Computed values

With LAK + Boltzmann transport with a constant mean free path, we obtain for PdTe2 (P-3m1) (r2SCAN structure) (remark: the same calculation in r2SCAN missed its lab check; without dispersion, so weakly bound layers or chains may lie too far apart) an apparent carrier density from the size of the mean Hall coefficient at 295 K of 1.43 ×10²² cm⁻³ and a Hall mobility at 295 K per nm of mean free path of 3.11 cm²/(V s).

Calculations on Al3Zr2 (Fdd2) (r2SCAN structure, axes c < a < b) with r²SCAN+SOC + Boltzmann transport with a constant mean free path (remark: the same calculation in r2SCAN missed its lab check; so anisotropic that a polycrystal's value can lie far from the mean) yield an apparent carrier density from the size of the mean Hall coefficient at 295 K of 1.35 ×10²² cm⁻³ and a Hall mobility at 295 K per nm of mean free path of 2.34 cm²/(V s).

With PBEsol + Boltzmann transport with a constant mean free path, we obtain for Sn2Ni2La (I4/mmm) (r2SCAN structure) (remark: the same calculation in r2SCAN missed its lab check) an apparent carrier density from the size of the mean Hall coefficient at 295 K of 3.99 ×10²² cm⁻³ and a Hall mobility at 295 K per nm of mean free path of 1.29 cm²/(V s).

With HSE06 + Boltzmann transport with a constant mean free path, we obtain for Ni3Lu2Si5 (Ibam) (r2SCAN structure, axes c < a < b) (remark: the same calculation in r2SCAN missed its lab check) an apparent carrier density from the size of the mean Hall coefficient at 295 K of 0.721 ×10²² cm⁻³ and a Hall mobility at 295 K per nm of mean free path of 3.77 cm²/(V s).

With r²SCAN+SOC + Boltzmann transport with a constant mean free path, we obtain for Rh2Si (Pnma) (r2SCAN structure, axes b < a < c) (remark: the same calculation in r2SCAN missed its lab check) an apparent carrier density from the size of the mean Hall coefficient at 295 K of 3.80 ×10²² cm⁻³ and a Hall mobility at 295 K per nm of mean free path of 1.10 cm²/(V s).

Calculations on Lu3Cu4Ge4 (Immm) (r2SCAN structure, axes a < b < c) with r²SCAN+SOC + Boltzmann transport with a constant mean free path (remark: the same calculation in r2SCAN missed its lab check; so anisotropic that a polycrystal's value can lie far from the mean) yield an apparent carrier density from the size of the mean Hall coefficient at 295 K of 0.904 ×10²² cm⁻³ and a Hall mobility at 295 K per nm of mean free path of 2.31 cm²/(V s).

Calculations on LaPtSi2 (Cmcm) (r2SCAN structure, axes c < a < b) with HSE06 + Boltzmann transport with a constant mean free path (remark: the same calculation in r2SCAN missed its lab check; so anisotropic that a polycrystal's value can lie far from the mean) yield an apparent carrier density from the size of the mean Hall coefficient at 295 K of 1.90 ×10²² cm⁻³ and a Hall mobility at 295 K per nm of mean free path of 1.90 cm²/(V s).

With LAK + Boltzmann transport with a constant mean free path, we obtain for B19 MoRh (Pmma) (r2SCAN structure, axes b < a < c) (remark: the same calculation in r2SCAN missed its lab check; the lattice has imaginary phonons at 295 K in one or more functionals) an apparent carrier density from the size of the mean Hall coefficient at 295 K of 4.64 ×10²² cm⁻³ and a Hall mobility at 295 K per nm of mean free path of 2.14 cm²/(V s).

Calculations on InCa (I4/mmm) (r2SCAN structure) with PBEsol + Boltzmann transport with a constant mean free path (remark: the same calculation in r2SCAN missed its lab check; so anisotropic that a polycrystal's value can lie far from the mean) yield an apparent carrier density from the size of the mean Hall coefficient at 295 K of 2.49 ×10²² cm⁻³ and a Hall mobility at 295 K per nm of mean free path of 1.23 cm²/(V s).

Calculations on SnSc3B (Pm-3m) (r2SCAN structure) with HSE06 + Boltzmann transport with a constant mean free path (remark: the same calculation in r2SCAN missed its lab check; the mean Hall coefficient's sign depends on the scattering that is assumed) yield an apparent carrier density from the size of the mean Hall coefficient at 295 K of 2.30 ×10²² cm⁻³ and a Hall mobility at 295 K per nm of mean free path of 0.350 cm²/(V s).

With r²SCAN + Boltzmann transport with a constant mean free path, we obtain for Cu8Rb3Se6 (C2/m) (r2SCAN structure, axes b < c < a) (remark: this method missed its lab check; so anisotropic that a polycrystal's value can lie far from the mean) an apparent carrier density from the size of the mean Hall coefficient at 295 K of 1.02 ×10²² cm⁻³ and a Hall mobility at 295 K per nm of mean free path of 1.12 cm²/(V s).

With HSE06 + Boltzmann transport with a constant mean free path, we obtain for ScSn2 (I41/amd) (r2SCAN structure) (remark: the same calculation in r2SCAN missed its lab check; so anisotropic that a polycrystal's value can lie far from the mean) an apparent carrier density from the size of the mean Hall coefficient at 295 K of 3.36 ×10²² cm⁻³ and a Hall mobility at 295 K per nm of mean free path of 1.13 cm²/(V s).

Calculations on D024 TiPt3 (P63/mmc) (r2SCAN structure) with r²SCAN+SOC + Boltzmann transport with a constant mean free path (remark: the same calculation in r2SCAN missed its lab check) yield an apparent carrier density from the size of the mean Hall coefficient at 295 K of 0.227 ×10²² cm⁻³ and a Hall mobility at 295 K per nm of mean free path of 3.30 cm²/(V s).

Calculations on B27-titanium monoboride (r2SCAN structure, axes b < c < a) with r²SCAN + Boltzmann transport with a constant mean free path (remark: this method missed its lab check; so anisotropic that a polycrystal's value can lie far from the mean) yield an apparent carrier density from the size of the mean Hall coefficient at 295 K of 7.26 ×10²² cm⁻³ and a Hall mobility at 295 K per nm of mean free path of 0.818 cm²/(V s).

With r²SCAN+SOC + Boltzmann transport with a constant mean free path, we obtain for Cr2Ta (Fd-3m) (r2SCAN structure) (remark: the same calculation in r2SCAN missed its lab check) an apparent carrier density from the size of the mean Hall coefficient at 295 K of 6.78 ×10²² cm⁻³ and a Hall mobility at 295 K per nm of mean free path of 0.881 cm²/(V s).

With LAK + Boltzmann transport with a constant mean free path, we obtain for AlAg2Li (Fm-3m) (r2SCAN structure) (remark: the same calculation in r2SCAN missed its lab check) an apparent carrier density from the size of the mean Hall coefficient at 295 K of 10.1 ×10²² cm⁻³ and a Hall mobility at 295 K per nm of mean free path of 0.707 cm²/(V s).